Pt<sub>2</sub>Ti<sub>2</sub>S<sub>5</sub>O<sub>3</sub> (Cm, monoclinic)
functional: PBEsol
remark: doubtful: the cell and its end members may not have kept one structure
mixing enthalpy with respect to I41md TiPtO<sub>4</sub> and I41md TiPtS<sub>4</sub>: -33.86 meV atom⁻¹